Relaxed structures from a DFT study of these cases:
- an As vacancy with added 2 H near the interface of Al2O3 on Ga-terminated GaAs(001)
- an As vacancy near the interface of Al2O3 on Ga-terminated GaAs(001)

They can include metastable forms and reference structures, such as a clean host or a free molecule. Learned potentials proposed many of the starting structures, and made any amorphous part.

A periodic cell (Al56As47Ga56H4O95, charge -1), relaxed in r2SCAN:
258
Lattice="11.3358 0 0 0 11.3358 0 -0.0466 0.1965 31.2178" pbc="T T T"
O 1.724 4.092 0.237
Ga 8.646 8.699 0.158
Ga 2.566 8.826 0.231
Ga 8.148 2.741 0.27
Ga 5.775 5.505 0.331
Ga 0.112 11.257 0.313
Ga 5.25 0.472 0.48
Ga 2.842 2.903 0.976
As 9.791 4.298 1.389
As 1.238 7.163 1.476
As 7.035 7.272 1.49
As 4.077 10.064 1.707
As 9.863 10.066 1.74
As 1.306 1.342 1.913
As 6.932 1.463 1.878
As 4.337 4.446 1.958
Ga 8.423 5.741 2.927
Ga 11.183 2.965 3.005
Ga 5.571 8.606 3.014
Ga 2.656 5.843 3.051
Ga 11.257 8.536 3.059
Ga 8.405 0.043 3.21
Ga 5.659 2.965 3.341
Ga 2.742 11.348 3.301
As 9.797 1.567 4.518
As 1.278 4.355 4.463
As 9.802 7.13 4.454
As 4.114 7.234 4.476
As 6.943 9.963 4.545
As 4.15 1.511 4.621
As 7.087 4.438 4.577
As 1.273 9.93 4.591
Ga 11.197 0.096 5.932
Ga 11.207 5.748 5.927
Ga 5.535 5.802 5.913
Ga 8.383 8.537 5.926
Ga 5.551 0.072 6.008
Ga 2.675 2.943 5.956
Ga 8.417 2.955 5.996
Ga 2.722 8.577 5.998
As 4.123 4.366 7.331
As 9.78 9.999 7.333
As 1.262 1.505 7.371
As 6.976 1.518 7.371
As 9.811 4.361 7.407
As 1.275 7.163 7.372
As 6.938 7.181 7.375
As 4.099 10.015 7.416
Ga 2.645 0.082 8.839
Ga 8.382 0.081 8.781
Ga 5.516 2.923 8.768
Ga 11.184 2.905 8.82
Ga 2.707 5.762 8.777
Ga 8.351 5.765 8.811
Ga 5.532 8.604 8.817
Ga 11.19 8.6 8.796
As 4.107 1.501 10.191
As 9.763 1.477 10.241
As 1.284 4.342 10.165
As 6.928 4.325 10.2
As 4.082 7.201 10.207
As 9.752 7.211 10.22
As 6.97 10.023 10.197
As 1.198 10.018 10.285
Ga 5.546 0.088 11.613
Ga 2.656 2.906 11.581
Ga 8.308 2.875 11.647
Ga 5.511 5.769 11.592
Ga 11.209 5.771 11.572
Ga 2.656 8.598 11.677
Ga 8.355 8.643 11.691
Ga 11.073 11.399 11.792
As 9.816 4.311 12.943
As 4.025 4.378 12.942
As 6.895 7.196 13.004
As 4.156 10.004 13.018
As 1.287 1.514 13.054
As 6.875 1.496 13.101
As 1.204 7.166 13.069
As 9.56 10.064 13.301
Ga 8.423 5.782 14.268
Ga 2.82 0.153 14.427
Ga 5.375 2.976 14.369
Ga 2.65 5.704 14.45
Ga 11.2 2.956 14.451
Ga 5.437 8.513 14.519
Ga 11.161 8.632 14.526
Ga 7.919 0.111 14.946
H 6.374 9.369 15.437
As 6.947 4.409 15.56
As 9.83 1.487 15.841
As 1.525 9.955 15.763
As 1.292 4.283 15.947
As 3.968 7.107 15.879
As 9.77 7.053 15.871
As 4.1 1.615 15.97
Ga 6.095 0.437 16.944
Ga 8.269 2.974 16.918
Ga 0.196 0.176 17.001
Ga 5.639 5.784 17.05
Ga 0.149 5.969 17.334
Ga 8.293 8.03 17.532
Ga 2.381 2.71 17.58
Ga 2.707 8.528 17.603
H 7.939 9.545 17.613
O 7.007 1.874 17.91
O 0.975 7.639 17.899
O 6.725 7.063 17.957
H 5.053 4.71 18.079
O 1.298 1.224 18.194
O 5.089 11.095 18.428
O 8.757 3.757 18.492
O 11.23 10.353 18.465
O 4.379 8.303 18.601
O -0.018 5.063 18.944
Al 11.212 8.643 18.86
O 2.833 3.896 18.959
O 9.626 7.794 18.97
O 2.444 10.003 19.134
Al 7.617 2.463 19.513
Al 5.893 7.566 19.514
Al 1.2 11.264 19.535
Al 10.101 3.881 19.7
Al 4.138 9.695 19.681
Al 5.361 0.753 19.816
Al 4.452 4.05 19.991
O 6.47 3.786 20.116
Al 1.455 4.724 20.117
O 4.985 6.044 20.215
O 7.028 0.734 20.275
O 9.204 2.321 20.319
O 1.94 6.58 20.282
O 4.448 2.178 20.448
O 0.404 3.152 20.381
O 7.409 6.894 20.422
O 6.154 9.247 20.42
Al 8.959 7.641 20.625
O 0.138 8.631 20.637
Al 7.313 5.189 20.831
O 10.982 11.299 20.787
O 9.127 4.918 20.902
O 1.956 0.866 20.995
Al 3.53 6.695 21.005
O 4.429 11.012 20.963
O 3.891 8.445 21.114
O 8.825 9.352 21.089
O 3.16 4.613 21.238
Al 7.405 10.487 21.16
Al 9.802 1.128 21.355
Al 0.658 7.067 21.427
Al 3.576 1.103 21.617
Al 10.488 9.806 21.583
Al 0.977 2.173 21.687
O 0.399 5.286 21.69
O 9.98 7.14 22.076
O 8.627 0.236 22.218
Al 5.109 9.231 22.181
Al 10.08 5.254 22.419
O 6.822 5.209 22.546
O 10.824 1.827 22.643
O 2.146 2.813 22.849
O 6.526 10.312 22.804
O 3.585 6.561 22.881
Al 2.987 4.491 23.003
O 1.111 7.68 23.042
O 6.088 7.855 23.022
O 6.723 2.118 23.241
O 4.049 0.846 23.317
O 9.079 3.855 23.343
Al 5.424 6.17 23.301
O 10.795 9.698 23.331
Al 7.288 3.795 23.516
O 3.783 9.419 23.537
O 4.649 4.383 23.586
Al 7.699 0.349 23.732
Al 10.715 7.626 23.829
Al 2.712 7.931 23.782
Al 9.893 2.448 24.012
O 10.684 5.833 24.056
Al 7.176 8.863 24.071
Al 5.355 1.619 24.214
O 1.547 0.705 24.264
Al 3.121 10.916 24.366
Al 0.429 10.69 24.463
Al 1.573 2.61 24.603
O 2.069 4.483 24.574
O 8.275 10.197 24.565
O 8.808 7.815 24.683
O 8.79 1.397 24.84
O 11.191 3.089 24.989
O 1.819 9.698 24.974
O 5.307 6.286 25.059
O 6.442 0.507 25.179
O 6.823 4.205 25.158
Al 5.006 4.454 25.37
Al 10.899 4.807 25.423
O 4.67 2.643 25.454
O 2.386 7.205 25.477
Al 9.523 9.394 25.488
O 11.063 8.19 25.571
O 6.131 8.961 25.6
O 10.653 10.792 25.819
O 4.014 11.409 25.861
Al 2.277 5.484 26.028
Al 1.381 8.489 26.205
O 9.407 5.132 26.343
Al 5.86 7.339 26.319
Al 5.66 10.535 26.334
Al 7.806 1.161 26.403
O 2.047 2.314 26.368
Al 8.972 7.111 26.493
Al 3.717 1.727 26.563
O 3.789 4.864 26.65
Al 7.609 4.575 26.71
O 0.655 5.248 26.758
O 7.348 6.513 26.8
O 7.938 2.789 27.042
O 8.901 8.93 27.084
Al 10.553 11.098 27.548
O 4.632 7.245 27.58
O 6.685 11.501 27.592
O 2.097 9.039 27.743
O 9.084 0.688 27.798
Al 0.875 2.316 27.757
O 6.076 4.534 27.814
O 4.823 9.856 27.811
O 0.711 0.572 28.02
O 10.685 3.171 27.994
O 9.945 6.928 27.995
Al 10.406 5.188 28.106
O 4.359 1.682 28.183
Al 4.532 5.546 28.259
Al 9.025 2.662 28.434
Al 3.753 8.55 28.376
O 11.015 9.716 28.52
Al 4.842 11.324 28.747
O 8.647 4.521 28.77
Al 9.663 8.562 28.76
Al 1.433 10.368 28.915
O 1.875 2.858 29.104
O 3.053 5.398 29.117
Al 7.697 11.461 29.204
Al 6.969 4.872 29.304
O 3.034 11.305 29.278
Al 3.149 1.734 29.508
O 0.108 5.366 29.583
O 5.7 6.053 29.735
O 8.418 9.844 29.702
Al 1.723 4.594 29.783
O 8.283 1.851 29.876
O 3.509 8.5 30.056
O 6.007 11.456 30.071
H 10.755 0.951 30.389
O 9.774 7.732 30.468
O 1.177 10.161 30.702
O 6.887 4.222 30.931
O 3.934 1.982 31.042
Ga 10.85 6.264 31.144

A periodic cell (Al56As47Ga56H4O95, charge +3), relaxed in r2SCAN:
258
Lattice="11.3358 0 0 0 11.3358 0 -0.0466 0.1965 31.2178" pbc="T T T"
Ga 8.646 8.693 0.16
Ga 2.562 8.816 0.246
Ga 8.156 2.728 0.256
O 1.73 4.095 0.272
Ga 5.777 5.488 0.332
Ga 0.111 11.248 0.309
Ga 5.264 0.464 0.491
Ga 2.856 2.897 0.988
As 9.8 4.284 1.381
As 1.245 7.144 1.472
As 7.044 7.261 1.476
As 4.09 10.054 1.707
As 9.875 10.055 1.735
As 1.319 1.328 1.905
As 6.956 1.454 1.875
As 4.356 4.437 1.962
Ga 8.44 5.736 2.89
Ga 11.207 2.963 2.967
Ga 2.675 5.837 3.018
Ga 11.278 8.53 3.03
Ga 5.591 8.597 2.982
Ga 8.435 0.038 3.183
Ga 5.692 2.961 3.316
Ga 2.767 11.344 3.28
As 1.311 4.343 4.435
As 9.829 7.121 4.425
As 4.144 7.221 4.449
As 9.834 1.56 4.492
As 6.977 9.952 4.515
As 4.185 1.507 4.596
As 7.121 4.433 4.553
As 1.302 9.921 4.566
Ga 5.604 0.072 5.944
Ga 11.244 0.098 5.875
Ga 2.718 2.944 5.903
Ga 8.46 2.954 5.937
Ga 11.25 5.747 5.863
Ga 5.571 5.795 5.857
Ga 8.422 8.53 5.867
Ga 2.764 8.573 5.94
As 1.318 1.5 7.331
As 7.022 1.522 7.328
As 4.17 4.361 7.297
As 9.867 4.352 7.349
As 1.331 7.152 7.326
As 6.983 7.17 7.329
As 9.832 9.992 7.28
As 4.16 10.011 7.354
Ga 2.74 0.091 8.742
Ga 8.451 0.089 8.683
Ga 5.569 2.923 8.702
Ga 11.252 2.919 8.736
Ga 2.761 5.757 8.714
Ga 8.411 5.751 8.711
Ga 5.576 8.595 8.725
Ga 11.25 8.598 8.701
As 1.345 4.338 10.119
As 7 4.327 10.141
As 9.835 7.176 10.133
As 7.029 10.028 10.105
As 4.166 1.507 10.157
As 9.831 1.483 10.166
As 4.145 7.206 10.158
As 1.307 10.003 10.189
Ga 2.715 2.919 11.525
Ga 8.422 2.913 11.545
Ga 5.59 5.78 11.495
Ga 11.278 5.76 11.505
Ga 8.391 8.596 11.492
Ga 5.6 11.384 11.5
Ga 11.285 0.151 11.597
Ga 2.701 8.573 11.604
As 9.892 4.31 12.898
As 4.102 4.409 12.861
As 1.36 1.538 13.049
As 6.888 1.556 12.983
As 1.284 7.12 13.046
As 7.035 7.197 12.955
As 9.963 9.845 12.959
As 4.196 10.046 12.975
H 8.971 10.584 13.946
Ga 8.539 5.763 14.245
Ga 5.236 8.245 14.185
Ga 5.405 3.026 14.296
Ga 2.859 0.158 14.42
Ga 11.28 3.011 14.419
Ga 2.757 5.697 14.402
Ga 0 8.556 14.571
Ga 8.102 0.658 14.841
As 6.935 4.482 15.483
As 1.58 9.987 15.795
As 4.031 1.778 15.904
As 1.41 4.279 15.931
As 9.818 7.009 15.891
As 3.964 7.191 15.905
As 9.897 1.72 16.036
H 6.999 11.384 16.063
Ga 0.191 0.144 17.024
Ga 8.242 3.29 17.041
Ga 5.535 5.745 17.016
Ga 5.824 0.842 17.16
Ga 0.3 5.971 17.267
Ga 2.317 2.731 17.669
Ga 2.644 8.651 17.739
H 4.939 4.63 17.949
Ga 8.531 6.518 17.916
O 0.968 7.67 17.901
O 7.054 2.101 17.962
O 6.703 6.899 17.993
O 1.275 1.203 18.203
O 8.847 4.583 18.28
O 11.19 10.29 18.425
O 4.917 11.345 18.494
O 4.331 8.346 18.636
O 0.049 5.124 18.895
Al 11.123 8.585 18.874
O 2.814 3.9 19.026
O 9.602 7.581 19.072
O 2.388 9.98 19.216
Al 5.846 7.569 19.521
Al 1.121 11.258 19.582
Al 7.354 2.348 19.704
Al 10.078 4.077 19.675
Al 4.056 9.631 19.874
Al 5.117 0.757 20.03
O 9.098 2.43 20.012
O 6.401 3.801 20.148
Al 4.366 4.064 20.112
Al 1.412 4.799 20.158
O 4.921 6.019 20.22
O 6.837 0.753 20.307
O 0.32 3.213 20.343
O 1.919 6.648 20.325
O 6.072 9.302 20.336
O 7.355 6.906 20.432
O 0.028 8.666 20.647
O 4.34 2.234 20.65
Al 8.902 7.654 20.738
O 10.853 11.362 20.664
O 9.055 4.949 20.918
Al 7.231 5.209 20.897
O 1.839 0.884 20.997
Al 3.494 6.666 21.105
O 8.754 9.379 21.053
O 4.226 11.016 21.089
Al 9.708 1.253 21.195
O 3.907 8.407 21.219
Al 7.311 10.474 21.157
O 3.077 4.67 21.308
Al 0.612 7.127 21.454
O 0.292 5.344 21.628
Al 10.395 9.907 21.581
Al 0.893 2.229 21.653
Al 3.374 1.194 21.825
O 8.561 0.316 22.097
O 9.891 7.155 22.161
Al 5.057 9.223 22.363
O 10.711 1.911 22.519
Al 10.016 5.262 22.462
O 6.771 5.219 22.587
O 2.18 2.727 22.802
O 6.46 10.359 22.765
O 3.564 6.554 22.963
Al 2.996 4.464 23.078
O 1.07 7.685 23.069
O 6.089 7.85 23.072
O 6.672 2.116 23.248
O 9.02 3.857 23.329
O 10.794 9.771 23.285
O 4.009 0.814 23.431
Al 5.392 6.165 23.4
Al 7.232 3.787 23.56
O 3.753 9.383 23.648
Al 7.678 0.307 23.698
O 4.645 4.373 23.651
Al 10.682 7.587 23.877
Al 2.653 7.912 23.872
Al 9.84 2.434 23.979
O 10.689 5.793 24.066
Al 7.213 8.746 24.174
O 1.505 0.688 24.273
Al 5.354 1.577 24.279
O 8.296 10.128 24.465
Al 0.394 10.67 24.489
Al 3.091 10.889 24.475
Al 1.549 2.555 24.635
O 2.031 4.416 24.579
O 8.776 7.755 24.731
O 8.77 1.347 24.793
O 11.159 3.047 24.941
O 1.78 9.68 25.033
O 5.301 6.278 25.137
O 6.453 0.443 25.175
O 6.825 4.213 25.191
Al 10.866 4.755 25.438
O 4.697 2.618 25.515
Al 5.022 4.428 25.466
O 2.313 7.165 25.521
Al 9.496 9.379 25.528
O 11.03 8.199 25.57
O 6.152 8.928 25.654
O 10.609 10.782 25.834
O 4.01 11.391 25.934
Al 2.236 5.435 26.058
O 9.387 5.121 26.341
Al 1.336 8.468 26.273
Al 7.805 1.124 26.402
O 2.035 2.289 26.388
Al 5.856 7.32 26.407
Al 5.662 10.505 26.387
Al 8.949 7.076 26.543
Al 3.715 1.722 26.619
O 3.744 4.826 26.669
Al 7.615 4.548 26.757
O 0.621 5.19 26.766
O 7.335 6.487 26.88
O 7.935 2.754 27.015
O 8.867 8.901 27.102
O 4.593 7.215 27.613
Al 10.55 11.09 27.568
O 6.697 11.475 27.594
O 9.083 0.677 27.799
Al 0.867 2.295 27.793
O 6.024 4.495 27.796
O 2.091 9.014 27.785
O 4.824 9.822 27.854
O 0.712 0.55 28.035
O 10.669 3.148 27.994
O 9.962 6.91 28.006
Al 10.395 5.158 28.116
O 4.35 1.657 28.234
Al 4.479 5.517 28.284
Al 9.011 2.622 28.421
Al 3.742 8.522 28.421
O 11.01 9.689 28.508
O 8.594 4.493 28.72
Al 9.657 8.544 28.778
Al 4.805 11.287 28.795
Al 1.421 10.348 28.938
O 1.86 2.836 29.14
O 2.982 5.405 29.107
Al 7.683 11.441 29.216
Al 6.923 4.832 29.293
O 3.016 11.281 29.321
Al 3.134 1.713 29.551
O 0.071 5.321 29.607
O 5.649 5.998 29.737
O 8.421 9.831 29.71
Al 1.694 4.573 29.812
O 8.273 1.834 29.874
O 3.532 8.482 30.102
O 6.005 11.433 30.086
H 10.757 0.949 30.391
O 9.772 7.719 30.479
O 1.156 10.129 30.717
O 6.899 4.215 30.934
O 3.943 1.97 31.07
Ga 10.839 6.256 31.147

A periodic cell (Al56As47Ga56H4O95, charge +1), relaxed in r2SCAN:
258
Lattice="11.3358 0 0 0 11.3358 0 -0.0466 0.1965 31.2178" pbc="T T T"
Ga 8.649 8.691 0.156
Ga 2.563 8.814 0.241
Ga 8.154 2.731 0.262
O 1.725 4.086 0.255
Ga 5.778 5.489 0.333
Ga 0.114 11.244 0.312
Ga 5.258 0.463 0.492
Ga 2.847 2.896 0.989
As 9.802 4.281 1.379
As 1.247 7.142 1.472
As 7.048 7.255 1.479
As 4.09 10.047 1.705
As 9.878 10.046 1.735
As 1.319 1.322 1.908
As 6.953 1.447 1.875
As 4.354 4.43 1.961
Ga 8.441 5.724 2.906
Ga 11.201 2.95 2.983
Ga 2.675 5.829 3.033
Ga 11.276 8.518 3.045
Ga 5.591 8.588 2.993
Ga 8.43 0.023 3.192
Ga 5.685 2.95 3.328
Ga 2.764 11.333 3.289
As 1.309 4.33 4.441
As 9.829 7.103 4.436
As 9.823 1.546 4.496
As 4.146 7.212 4.455
As 6.98 9.931 4.523
As 4.182 1.49 4.604
As 7.117 4.419 4.563
As 1.3 9.909 4.575
Ga 11.228 0.079 5.894
Ga 2.713 2.925 5.924
Ga 11.247 5.725 5.889
Ga 5.568 5.785 5.882
Ga 8.415 8.499 5.9
Ga 5.606 0.053 5.962
Ga 8.453 2.933 5.961
Ga 2.761 8.558 5.959
As 1.298 1.483 7.335
As 7.019 1.498 7.345
As 4.168 4.346 7.304
As 1.329 7.131 7.334
As 9.818 9.969 7.295
As 9.862 4.326 7.368
As 6.985 7.134 7.367
As 4.169 9.987 7.361
Ga 2.731 0.068 8.737
Ga 8.432 0.054 8.725
Ga 5.566 2.91 8.728
Ga 2.755 5.734 8.739
Ga 11.241 8.569 8.722
Ga 11.237 2.893 8.779
Ga 8.406 5.694 8.776
Ga 5.58 8.577 8.77
As 4.114 1.52 10.131
As 1.328 4.329 10.143
As 9.83 1.434 10.196
As 7.008 4.242 10.21
As 4.151 7.159 10.173
As 9.826 7.152 10.153
As 1.325 9.972 10.164
As 6.996 10.027 10.152
Ga 5.531 0.109 11.512
Ga 5.596 5.735 11.539
Ga 8.394 8.578 11.527
Ga -0.012 0.099 11.602
Ga 2.696 2.916 11.569
Ga 11.246 5.721 11.559
Ga 2.689 8.528 11.61
Ga 8.406 2.779 11.669
As 4.123 4.365 12.907
As 7.018 7.17 12.94
As 4.143 10.014 12.921
As 9.885 4.239 12.951
As 9.978 9.853 12.952
As 6.858 1.375 13.13
As 1.334 1.535 13.071
As 1.282 7.095 13.066
H 9.173 10.789 13.843
Ga 8.505 5.729 14.238
Ga 5.57 8.578 14.329
Ga 2.842 0.128 14.395
Ga 5.425 2.958 14.35
Ga 2.824 5.742 14.429
Ga 11.194 2.902 14.556
Ga 0.014 8.587 14.568
Ga 6.993 10.709 14.68
As 6.945 4.439 15.526
As 4.079 7.294 15.84
As 1.539 10.037 15.82
As 9.69 1.468 15.867
As 4.037 1.702 15.942
As 1.431 4.285 15.91
As 9.824 6.993 15.859
H 6.921 11.183 16.444
Ga 0.096 0.239 17.01
Ga 8.318 3.155 16.988
Ga 5.55 5.775 16.998
Ga 5.816 0.768 17.242
Ga 0.32 5.968 17.238
Ga 2.327 2.732 17.633
Ga 2.692 8.641 17.654
Ga 8.564 6.481 17.877
O 0.998 7.666 17.878
O 6.995 2.111 17.99
H 4.907 4.707 17.969
O 6.741 6.89 18.012
O 1.272 1.228 18.205
O 8.855 4.542 18.257
O 11.198 10.308 18.42
O 4.393 8.375 18.623
O 4.868 11.299 18.612
Al 11.153 8.598 18.834
O 0.053 5.143 18.889
O 2.817 3.888 19.03
O 9.623 7.588 19.047
O 2.4 9.987 19.181
Al 5.869 7.593 19.511
Al 1.14 11.265 19.525
Al 10.07 4.086 19.634
Al 7.352 2.379 19.694
Al 4.076 9.699 19.801
O 9.092 2.445 20.025
Al 5.135 0.771 20.102
Al 4.373 4.074 20.094
Al 1.419 4.801 20.127
O 6.394 3.823 20.169
O 4.953 6.05 20.237
O 6.854 0.777 20.343
O 0.311 3.228 20.335
O 1.93 6.649 20.303
O 6.089 9.33 20.399
O 7.368 6.949 20.451
O 0.049 8.672 20.623
O 4.348 2.246 20.689
Al 8.928 7.679 20.702
O 10.867 11.387 20.664
O 9.058 4.97 20.901
Al 7.228 5.247 20.882
O 1.853 0.884 20.985
O 8.783 9.405 21.048
Al 3.507 6.705 21.068
Al 9.715 1.269 21.187
O 3.882 8.448 21.174
Al 7.345 10.497 21.174
O 4.251 11.013 21.164
O 3.094 4.687 21.292
Al 0.63 7.136 21.428
Al 0.896 2.23 21.62
O 0.315 5.357 21.63
Al 10.435 9.916 21.551
Al 3.364 1.214 21.842
O 8.577 0.343 22.116
O 9.908 7.176 22.139
Al 5.046 9.287 22.276
Al 10.028 5.288 22.432
O 10.724 1.926 22.518
O 6.783 5.254 22.584
O 2.18 2.739 22.784
O 6.5 10.361 22.803
O 3.571 6.578 22.937
Al 3.003 4.487 23.047
O 1.08 7.709 23.049
O 6.066 7.894 23.047
O 6.689 2.145 23.249
O 9.031 3.885 23.323
O 10.799 9.781 23.272
Al 5.399 6.21 23.366
O 4.012 0.857 23.453
Al 7.245 3.823 23.546
O 4.65 4.391 23.635
O 3.756 9.418 23.619
Al 7.694 0.355 23.704
Al 10.685 7.62 23.845
Al 2.671 7.938 23.83
Al 9.852 2.462 23.964
O 10.686 5.824 24.053
Al 7.18 8.841 24.115
O 1.509 0.708 24.262
Al 5.364 1.624 24.275
O 8.299 10.186 24.495
Al 0.4 10.689 24.471
Al 3.101 10.909 24.465
Al 1.555 2.575 24.609
O 2.044 4.435 24.557
O 8.778 7.805 24.706
O 8.782 1.392 24.802
O 11.169 3.074 24.932
O 1.786 9.708 25.024
O 5.306 6.304 25.11
O 6.455 0.488 25.182
O 6.828 4.233 25.183
Al 5.023 4.462 25.437
Al 10.871 4.784 25.417
O 4.705 2.651 25.52
O 2.329 7.19 25.491
Al 9.497 9.399 25.512
O 11.037 8.214 25.556
O 6.148 8.966 25.635
O 10.622 10.797 25.823
O 4.01 11.41 25.938
Al 2.246 5.461 26.027
Al 1.346 8.485 26.245
O 9.393 5.135 26.332
Al 7.812 1.15 26.399
O 2.039 2.309 26.371
Al 5.866 7.35 26.374
Al 5.664 10.535 26.377
Al 8.957 7.104 26.513
Al 3.719 1.744 26.61
Al 7.617 4.572 26.744
O 3.752 4.862 26.654
O 0.631 5.216 26.744
O 7.343 6.513 26.854
O 7.934 2.778 27.023
O 8.878 8.925 27.095
O 4.612 7.238 27.598
Al 10.553 11.101 27.555
O 6.699 11.497 27.596
O 9.089 0.694 27.791
Al 0.87 2.309 27.773
O 6.038 4.522 27.796
O 2.094 9.027 27.766
O 4.832 9.842 27.847
O 0.714 0.564 28.023
O 10.675 3.165 27.983
O 9.965 6.928 27.986
Al 10.402 5.179 28.1
O 4.352 1.679 28.228
Al 4.497 5.541 28.272
Al 9.017 2.643 28.421
Al 3.748 8.542 28.403
O 11.014 9.705 28.505
O 8.609 4.515 28.725
Al 9.66 8.557 28.767
Al 4.814 11.31 28.784
Al 1.425 10.358 28.927
O 1.864 2.848 29.121
O 3.01 5.405 29.112
Al 7.688 11.454 29.213
Al 6.935 4.85 29.294
O 3.019 11.294 29.304
Al 3.134 1.724 29.542
O 0.086 5.341 29.588
O 5.666 6.022 29.737
O 8.423 9.841 29.705
Al 1.705 4.583 29.799
O 8.28 1.845 29.869
O 3.522 8.489 30.081
O 6.006 11.446 30.081
H 10.759 0.942 30.389
O 9.773 7.722 30.465
O 1.165 10.134 30.707
O 6.894 4.213 30.926
O 3.937 1.97 31.064
Ga 10.844 6.257 31.142
